1. 2H-tin(IV) sulfide (P-3m1, trigonal), two-dimensional crystal, 4 layers: PBE+D3(BJ) mean distance to the nearest neighbour 2.580 Å, height between the outermost atoms 20.43 Å, mean spacing of the layers 5.823 Å
2. HfSi (hafnium monosilicide) (P6₃/mmc, hexagonal), (10-10) surface, 15.9 Å film: DFT-PBEsol mean distance to the nearest neighbour 2.669 Å, distance between the film's outermost nuclei 14.68 Å, shortest distance between two atoms 2.638 Å
3. ferroelectric LiTaO3 (R3c), (11-20) surface, 10.3 Å film: DFT-PBEsol mean distance to the nearest neighbour 1.896 Å, distance between the film's outermost nuclei 9.689 Å, shortest distance between two atoms 1.795 Å
4. TaNbC (11-20) (P3m1, trigonal), 4.7 Å film: DFT-PBE mean distance to the nearest neighbour 2.105 Å, distance between the film's outermost nuclei 3.001 Å, shortest distance between two atoms 2.070 Å
5. BAs (P63/mmc), sheet, 1 layer: rev-vdW-DF2 mean distance to the nearest neighbour 1.956 Å, height between the outermost atoms 0.000 Å, lattice constant a 3.388 Å
6. Ni₂HgSi, slab model of the (110) surface, about 8 Å thick (on the ordered crystal's own axes), with Zn for the outermost Hg: DFT-PBE mean distance to the nearest neighbour 2.410 Å, height between the outermost atoms 5.999 Å, distance from a replaced site to the nearest atom of the rest of the film 2.733 Å
7. CuAl₄ (001) (C2/m, monoclinic), 17.8 Å film: DFT-PBE mean distance to the nearest neighbour 2.652 Å, distance between the film's outermost nuclei 16.12 Å, shortest distance between two atoms 2.610 Å
8. LaZrBr2 (R3m), sheet, 2 layers: PBE+D3(BJ) mean distance to the nearest neighbour 2.915 Å, height between the outermost atoms 16.51 Å, mean spacing of the layers 9.808 Å
9. TiTaGe₂Si₂ (100) (C2, monoclinic), 4.3 Å film: DFT-PBEsol mean distance to the nearest neighbour 2.546 Å, distance between the film's outermost nuclei 2.567 Å, shortest distance between two atoms 2.463 Å
10. rock-salt LuS (Fm-3m), (001) surface, 8.0 Å film: DFT-PBEsol mean distance to the nearest neighbour 2.572 Å, distance between the film's outermost nuclei 5.691 Å, shortest distance between two atoms 2.472 Å
11. AlBAs₂ (11-20) (R3m, rhombohedral), 5.6 Å film: DFT-PBE mean distance to the nearest neighbour 2.163 Å, distance between the film's outermost nuclei 4.508 Å, shortest distance between two atoms 2.054 Å
12. WPb₂ (0001) (P6₂22, hexagonal), 12.7 Å film: DFT-PBE mean distance to the nearest neighbour 2.891 Å, distance between the film's outermost nuclei 10.72 Å, shortest distance between two atoms 2.716 Å
13. LaNiAlSb (100) (Pmn2₁, orthorhombic), 6.3 Å film: DFT-PBE mean distance to the nearest neighbour 2.656 Å, distance between the film's outermost nuclei 4.944 Å, shortest distance between two atoms 2.482 Å
14. AuCuSb₂ (10-10) (P-3m1, trigonal), 14.8 Å film: DFT-PBEsol mean distance to the nearest neighbour 2.643 Å, distance between the film's outermost nuclei 13.35 Å, shortest distance between two atoms 2.596 Å
15. Fe4Co (C2/m), (100) surface, 3.5 Å film: DFT-PBEsol (remark: doubtful) mean distance to the nearest neighbour 2.276 Å, distance between the film's outermost nuclei 2.509 Å, shortest distance between two atoms 2.253 Å
16. WC-type molybdenum mononitride (11-20) (P-6m2, hexagonal), 8.6 Å film: DFT-PBE mean distance to the nearest neighbour 2.125 Å, distance between the film's outermost nuclei 7.066 Å, shortest distance between two atoms 2.084 Å
17. InAlO₃ (11-20) (R3m, rhombohedral), 8.2 Å film: DFT-PBE mean distance to the nearest neighbour 1.905 Å, distance between the film's outermost nuclei 8.051 Å, shortest distance between two atoms 1.725 Å
18. MoTe4Br (P-1), sheet, 1 layer: PBE+D3(BJ) mean distance to the nearest neighbour 2.772 Å, height between the outermost atoms 4.601 Å, lattice constant a 6.781 Å, lattice constant b 15.44 Å
19. LiGe (I41/a), (110) surface, 7.0 Å film: DFT-PBE mean distance to the nearest neighbour 2.645 Å, distance between the film's outermost nuclei 5.864 Å, shortest distance between two atoms 2.547 Å
20. CdPbSSe (11-20) (R3m, rhombohedral), 6.1 Å film: DFT-PBEsol mean distance to the nearest neighbour 2.602 Å, distance between the film's outermost nuclei 4.867 Å, shortest distance between two atoms 2.487 Å
21. Zr₃CN (0001) (R-3, rhombohedral), 21.1 Å film: DFT-PBEsol mean distance to the nearest neighbour 2.225 Å, distance between the film's outermost nuclei 19.55 Å, shortest distance between two atoms 2.083 Å
22. Ga3PAs2 (P63mc), (10-10) surface, 6.8 Å film: DFT-PBEsol mean distance to the nearest neighbour 2.367 Å, distance between the film's outermost nuclei 5.178 Å, shortest distance between two atoms 2.264 Å
23. pyrite-type stannic oxide (001), 7.7 Å film: DFT-PBEsol mean distance to the nearest neighbour 2.014 Å, distance between the film's outermost nuclei 6.823 Å, shortest distance between two atoms 1.970 Å
24. MgZnSSe (11-20) (P3m1, trigonal), 8.1 Å film: DFT-PBE mean distance to the nearest neighbour 2.383 Å, distance between the film's outermost nuclei 6.748 Å, shortest distance between two atoms 2.288 Å